Calculated properties

LaAgSeTe (R-3m), neutral Se interstitial, 32-atom cell, from the pure elements; DFT-PBEsol; E_form 0.48 eV
Hf2In4Ga (P4/mbm), neutral In-on-Hf antisite, 28-atom cell, from the pure elements; DFT-r2SCAN; E_form 1.61 eV
rhombohedral Zn7SeTe6 (R3m), neutral selenium on the tellurium site (site 5 of 6), 42-atom cell, from the pure elements; PET-OMat-S+D3(BJ) (machine-learned potential); E_form -0.45 eV
rhombohedral In3Ca4 (R-3), neutral calcium-site vacancy (next to 8 Ca and 6 In), 28-atom cell, In-rich; DFT-r2SCAN; E_form -0.48 eV
AgSn2 (I4/mmm), neutral C interstitial, 27-atom cell, Ag-rich; DFT-r2SCAN; E_form 3.15 eV
MoVS4, neutral S vacancy (next to 1 Mo and 2 V) in a sheet, 36-atom cell, from the pure elements; r2SCAN+SOC; E_form 1.80 eV
monoclinic SiSn (P2/m), neutral silicon-site vacancy (site 3 of 3), 24-atom cell, Sn-rich; DFT-PBEsol; E_form 0.27 eV
orthorhombic LaBaNO (Pmc2_1), neutral lanthanum-site vacancy, 32-atom cell, from the pure elements; SevenNet-l3i5 (machine-learned potential) (remark: doubtful: it relaxed to a cell whose proportions differ from the given one's by over 8%); E_form 6.37 eV
tetragonal GaPd3Pt12 (P4/mmm), neutral platinum-site vacancy (site 4 of 5), 32-atom cell, from the pure elements; PET-MAD-S 1.6 (machine-learned potential); E_form 0.81 eV
tetragonal LaRbSiC4N8 (I-4), neutral native rubidium interstitial, 30-atom cell, from the pure elements; DFT-HSE06 (remark: doubtful: it includes the strain energy of another functional's geometry); E_form 1.66 eV
tetragonal InZn2Rh4Mg (P4/mmm), neutral magnesium-site vacancy, 32-atom cell, from the pure elements; DFT-HSE06 (remark: doubtful: it includes the strain energy of another functional's geometry); E_form 3.86 eV
orthorhombic RuW5Ta6 (Immm), neutral tungsten-site vacancy (site 1 of 3), 24-atom cell, from the pure elements; DFT-PBEsol (remark: doubtful: it relaxed to a cell whose proportions differ from the given one's by over 8%); E_form 2.99 eV
tetragonal AlNb2Zr (P4/mmm), neutral native niobium interstitial, 32-atom cell, from the pure elements; PET-OMat-S (machine-learned potential); E_form 2.38 eV
Ga5P4Sb (Cm), neutral Sb-on-P antisite (site 4 of 4), 30-atom cell, from the pure elements; SOGGA11; E_form 0.92 eV
HfZrTiPdNi3As4 (P1), neutral As vacancy (7-fold site), 33-atom cell, from the pure elements; DFT-PBEsol; E_form 3.80 eV
Ga2TeSe (P3m1), neutral Se vacancy (site 3 of 3), 36-atom cell, from the pure elements; rev-vdW-DF2; E_form 3.06 eV
FeRhNi2 (I4/mmm), neutral Ni-on-Fe antisite, 36-atom cell, from the pure elements; MACE-MPA-0 (machine-learned potential); E_form 0.22 eV
AsOF (Pna21), neutral F vacancy, 24-atom cell, from the pure elements; r2SCAN+D3(BJ)-ATM (remark: doubtful: it includes the strain energy of another functional's geometry); E_form 4.28 eV
MgPt6Sn (P4/mmm), neutral Pt-on-Sn antisite, 32-atom cell, from the pure elements; r2SCAN+rVV10; E_form 2.21 eV
tetragonal AlGaSb2 (P-4m2), neutral antimony-site vacancy (next to 2 Al and 2 Ga), 48-atom cell, from the pure elements; DFT-PBEsol; E_form 3.01 eV
Cd3Hg2Se2Te3 (Cm), neutral Cd vacancy (next to 1 Se and 3 Te), 30-atom cell, from the pure elements; TPSS (remark: doubtful: it includes the strain energy of another functional's geometry); E_form 2.21 eV
PbAl2TiO6 (C2/c), neutral Ti vacancy, 40-atom cell, from the pure elements; DFT (LDA) (remark: doubtful: it includes the strain energy of another functional's geometry); E_form 12.14 eV
tetragonal AgPd6Pt (P4/mmm), neutral platinum on the palladium site (next to 2 Ag, 8 Pd and 2 Pt), 32-atom cell, from the pure elements; DFT-PBEsol; E_form -0.04 eV
monoclinic Ga4In2As5Sb (Pm), neutral gallium on the arsenic site (site 3 of 5), 48-atom cell, from the pure elements; SCAN+rVV10 (remark: doubtful: it includes the strain energy of another functional's geometry); E_form 1.58 eV